DFT results

crystal	symmetry	system	functional	electronic density of states near the Fermi level (within about 0.4 eV) [states/eV per atom]
LaNi6Ge4	P-6m2	germanium-site indium (In(Ge)) (9-fold site), 1/12 substitution	r²SCAN	0.574